1. a free-standing (011) film of 8 cation layers cut from monoclinic (P21/c) Hf0.5Zr0.5O2, Hf and Zr in alternate planes, with 3 HF taken up on each face per 38 Å² cell: r2SCAN+rVV10 (remark: not checked against measurements) surface stress along the 5.11 Å cell edge (tensile positive) -0.49 N/m, transverse surface stress (90° to the 5.11 Å cell axis, tensile > 0) 0.31 N/m, unsigned shear surface stress along the cell's 5.11 Å side 0.31 N/m